DFT results

r²SCAN run on tetragonal intermetallic Au2Sn (space group I4/mmm), (100) surface, 13.0 Å film finished: surface energy = 0.71 J/m²
r²SCAN run on rhombohedral zirconium molybdenum carbide (Zr2Mo2C3) (space group R3m), (11-20) surface, 7.9 Å film finished: surface energy = 2.55 J/m²
r²SCAN run on monoclinic cobalt nickel indium antimonide (CoNiInSb) (space group P21), (100) surface, 14.6 Å film finished: surface energy = 0.56 J/m²
GGA-PBEsol run on monoclinic AuY2P2O (space group C2/m), (110) surface, 7.7 Å film finished: surface energy = 1.22 J/m²
GGA-PBEsol run on hexagonal ZrHfSbAs (space group P-6m2), (11-20) surface, 9.7 Å film finished: surface energy = 1.62 J/m²
PET-OMat-S (machine-learned potential) run on Ru2PtNiAl4 (space group R-3m), (11-20) surface, 6.3 Å film finished: surface energy = 1.76 J/m²
HSE run on cubic barium copper silicide (BaCuSi) (space group P213), (001) surface, 13.1 Å film (remark: doubtful: it includes the strain energy of another functional's geometry) finished: surface energy = 0.73 J/m²
r²SCAN run on monoclinic CaRbBrI2 (space group P21/m), (010) surface, 4.6 Å film finished: surface energy = 0.15 J/m²
r2SCAN+rVV10+SOC run on orthorhombic iridium bismuth sulfide (IrBiS) (space group Pca21), (100) surface, 12.3 Å film (remark: doubtful: it includes the strain energy of another functional's geometry) finished: surface energy = 1.23 J/m²
r²SCAN run on Sr2TiPtO6 (space group I4/m), (100) surface, 11.0 Å film finished: surface energy = 1.40 J/m²
HSE run on tetragonal intermetallic SrPtZn (space group P4/nmm), (100) surface, 6.5 Å film (remark: doubtful: it includes the strain energy of another functional's geometry) finished: surface energy = 0.80 J/m²
r²SCAN run on tetragonal intermetallic VAu8 (space group I4/mmm), (001) surface, 6.0 Å film (remark: not the ground state) finished: surface energy = 1.18 J/m²
GGA-PBEsol run on hexagonal intermetallic LuIrSn (space group P-62m), (10-10) surface, 19.3 Å film finished: surface energy = 1.62 J/m²
r2SCAN+D3(BJ) run on trigonal Ga2In2AsSb3 (space group P3m1), (11-20) surface, 4.4 Å film finished: surface energy = 0.43 J/m²
GGA-PBEsol run on monoclinic Sc6Sb5Te (space group C2/m), (010) surface, 12.3 Å film finished: surface energy = 1.23 J/m²
DFT-LDA run on tetragonal UGeTe (space group I4/mmm), (100) surface, 8.1 Å film (remark: doubtful: it includes the strain energy of another functional's geometry) finished: surface energy = 1.37 J/m²
BEEF-vdW run on cubic intermetallic PtAg3 (space group Pm-3m), (311) surface, 7.3 Å film (remark: doubtful: it includes the strain energy of another functional's geometry) finished: surface energy = 1.08 J/m²
r2SCAN+rVV10 run on monoclinic intermetallic Rh3Ni2CuAl6 (space group C2/m), (001) surface, 6.2 Å film finished: surface energy = 1.96 J/m²
DFT-LDA run on Y3Cu4Zn2 (space group C2/m), (010) surface, 6.4 Å film (remark: doubtful: it includes the strain energy of another functional's geometry) finished: surface energy = 1.52 J/m²
HSE run on tetragonal cadmium tin sulfide (Cd4SnS5) (space group I4/mmm), (100) surface, 7.7 Å film (remark: doubtful: it includes the strain energy of another functional's geometry) finished: surface energy = 0.39 J/m²
r2SCAN+D3(BJ) run on tetragonal intermetallic HfTaAg (space group P4/nmm), (101) surface, 12.8 Å film finished: surface energy = 2.49 J/m²
HSE run on ScTaCo2Bi2 (space group Pmn21), (100) surface, 8.6 Å film (remark: doubtful: it includes the strain energy of another functional's geometry) finished: surface energy = 1.58 J/m²
optPBE-vdW run on orthorhombic BaAsF (space group Cmcm), (001) surface, 4.3 Å film (remark: doubtful: it includes the strain energy of another functional's geometry) finished: surface energy = 0.59 J/m²
mBEEF run on orthorhombic intermetallic HfZrCoNi (space group Amm2), (110) surface, 7.6 Å film (remark: doubtful: it includes the strain energy of another functional's geometry) finished: surface energy = 1.86 J/m²
GGA-PBEsol run on rhombohedral NbZr3C2N2 (space group R-3m), (11-20) surface, 8.1 Å film finished: surface energy = 3.18 J/m²
mBEEF run on trigonal barium tin telluride (BaSn2Te3) (space group P-3m1), (11-20) surface, 9.2 Å film (remark: doubtful: it includes the strain energy of another functional's geometry) finished: surface energy = 0.21 J/m²
SevenNet-l3i5 (machine-learned potential) run on tetragonal intermetallic Zr5Fe4Rh (space group P4/mmm), (101) surface, 9.3 Å film finished: surface energy = 1.94 J/m²
r²SCAN run on orthorhombic ordered AgTe0.5S0.5 (space group Cmc21), (100) surface, 8.9 Å film finished: surface energy = 0.25 J/m²
PET-OMat-S (machine-learned potential) run on D019 Fe3Ge, (10-11) surface, 9.0 Å film finished: surface energy = 1.90 J/m²
DFT-LDA run on Mo2Pd3 (space group I4/mmm), (001) surface, 9.9 Å film (remark: doubtful: it includes the strain energy of another functional's geometry) finished: surface energy = 1.89 J/m²
GGA-PBEsol run on orthorhombic intermetallic BaPtIn2 (space group Cmcm), (110) surface, 8.4 Å film finished: surface energy = 0.86 J/m²
MACE-MPA-0 (machine-learned potential) run on monoclinic bismuth vanadium tetraoxide (BiVO4) (space group C2), (100) surface, 12.6 Å film finished: surface energy = 0.28 J/m²